Compound  Symmetry  System  Functional  Remark  Result
Mn4Co2SnSi  P-4m2  1 + 1 superlattice  DFT-r2SCAN  -  density of states within about 0.4 eV of the Fermi level 0.824 states/eV per atom; spin polarisation near the Fermi level -40.76 %; largest spin moment on one atom 3.252 μB
MgCdTeSe  P4/mmm  1 + 1 superlattice  DFT-HSE06  -  density of states within about 0.4 eV of the Fermi level 0.090 states/eV per atom
Ba$_2$PtAu  R3m  -  r²SCAN+SOC  -  density of states within about 0.4 eV of the Fermi level 0.679 states/eV per atom
YPtSiGe  Amm2  1 + 1 superlattice  OFR2  -  density of states within about 0.4 eV of the Fermi level 0.320 states/eV per atom
Au$_8$CuAgIn$_2$  Pmmm  (1+1) SL  mBEEF  -  density of states within about 0.4 eV of the Fermi level 0.298 states/eV per atom
Sc$_2$C (discandium carbide)  P$\bar{3}$m1  -  DFT-PBEsol  -  density of states within about 0.4 eV of the Fermi level 0.826 states/eV per atom
SrNi$_2$Ge  Pmmn  -  DFT-PBEsol  doubtful: the average over energy may be far from the value at the Fermi level itself, and can even change the other way  density of states within about 0.4 eV of the Fermi level 0.514 states/eV per atom
TaNb$_3$Co$_2$Ni$_2$  I4mm  (1+1) SL  DFT-PBEsol  -  density of states within about 0.4 eV of the Fermi level 0.888 states/eV per atom
HfZrNi$_2$Si$_4$  P4mm  -  r²SCAN+rVV10  -  density of states within about 0.4 eV of the Fermi level 0.584 states/eV per atom
LaFeGe  P4/nmm  -  DFT (LDA)  -  density of states within about 0.4 eV of the Fermi level 0.948 states/eV per atom
WIr$_4$  I4/m  -  DFT-PBEsol  -  density of states within about 0.4 eV of the Fermi level 0.847 states/eV per atom
B2 CoGa  Pm-3m  -  DFT (LDA)  -  density of states within about 0.4 eV of the Fermi level 0.598 states/eV per atom
bcc chromium metal  -  -  SCAN  -  density of states within about 0.4 eV of the Fermi level 0.643 states/eV per atom
Fe$_4$MnCoPt$_2$  P$\bar{6}$m2  (1+1) SL  optB88-vdW  doubtful  density of states within about 0.4 eV of the Fermi level 1.255 states/eV per atom; spin polarisation near the Fermi level -35.73 %; largest spin moment on one atom 2.683 μB
AuAlZn  P4/mmm  (2+2) SL  optPBE-vdW  -  density of states within about 0.4 eV of the Fermi level 0.347 states/eV per atom
Ca2LiCdGa6  P-4m2  1 + 1 superlattice  DFT-PBEsol  -  density of states within about 0.4 eV of the Fermi level 0.309 states/eV per atom; shear modulus (Hill average) 32.35 GPa; Young's modulus (Hill average) 80.99 GPa; Poisson's ratio (Hill average) 0.252; longitudinal speed of sound in a polycrystal 4.328 km/s; transverse speed of sound in a polycrystal 2.493 km/s
MnB (manganese monoboride)  I4$_1$/amd  -  DFT-HSE06  -  density of states within about 0.4 eV of the Fermi level 0.201 states/eV per atom; spin polarisation near the Fermi level -29.33 %; largest spin moment on one atom 2.632 μB
YGa2  C2/m  -  vdW-DF-cx  -  density of states within about 0.4 eV of the Fermi level 0.474 states/eV per atom
PbSiGe$_6$C$_2$  Imm2  (1+1) SL  DFT-PBEsol  doubtful  density of states within about 0.4 eV of the Fermi level 0.250 states/eV per atom
MgHfZrPd  P4mm  -  DFT (LDA)  -  density of states within about 0.4 eV of the Fermi level 0.609 states/eV per atom
Tb$_2$CuInC  P4/mmm  -  DFT-HSE06  -  density of states within about 0.4 eV of the Fermi level 0.498 states/eV per atom; spin polarisation near the Fermi level 1.38 %; largest spin moment on one atom 6.047 μB
HfZrTi$_2$Ge$_2$  P2$_1$/m  (2+2) SL  WC  -  density of states within about 0.4 eV of the Fermi level 0.806 states/eV per atom
TiCoRhSi  Cmme  (1+1) SL  DFT (LDA)  -  density of states within about 0.4 eV of the Fermi level 0.639 states/eV per atom; largest spin moment on one atom 0.001 μB
ZrNbC  P$\bar{3}$m1  (2+2) SL  DFT (LDA)  -  density of states within about 0.4 eV of the Fermi level 0.788 states/eV per atom